{"compound": "rhombohedral KSmSe2", "space_group": "R-3m, no. 166", "system": "+1% uniaxial strain along [11-20]", "method": "DFT (PBEsol)", "magnetization M [μB per atom]": 1.2}
{"compound": "BaMoSe3", "space_group": "P63/mmc", "method": "DFT-LDA", "magnetization M [μB per atom]": 0.3}
{"compound": "rhombohedral MnAgF6", "space_group": "R-3, no. 148", "method": "DFT (r2SCAN)", "remark": "doubtful", "magnetization M [μB per atom]": 0.2}
{"compound": "tetragonal La2CrIr3P4", "space_group": "P-4m2, no. 115", "method": "DFT-LDA", "magnetization M [μB per atom]": 0.2}
{"compound": "KLiMnCl6", "space_group": "P312", "method": "hybrid DFT (HSE06)", "magnetization M [μB per atom]": 0.3}
{"compound": "tetragonal GdNi2P2", "space_group": "I4/mmm, no. 139", "method": "DFT (r2SCAN)", "magnetization M [μB per atom]": 1.4}
{"compound": "rhombohedral MnZn3Te4", "space_group": "R3m, no. 160", "system": "spins parallel", "method": "TPSSh", "magnetization M [μB per atom]": 0.6}
{"compound": "Co6BGa2", "space_group": "P-62m", "system": "spins ferromagnetic", "method": "DFT-LDA", "magnetization M [μB per atom]": 0.6}
{"compound": "triclinic V9O17", "space_group": "P-1, no. 2", "system": "-0.75% biaxial strain in the (001) plane", "method": "DFT (PBEsol)", "magnetization M [μB per atom]": 0.4}
{"compound": "monoclinic Co3PtNi2", "space_group": "P2/m, no. 10", "method": "DFT-LDA", "magnetization M [μB per atom]": 1.1}
{"compound": "rhombohedral VMoF6", "space_group": "R-3, no. 148", "method": "DFT (r2SCAN)", "magnetization M [μB per atom]": 0.6}
{"compound": "rhombohedral LiFeF6", "space_group": "R-3, no. 148", "method": "RS-DDH", "magnetization M [μB per atom]": 0.4}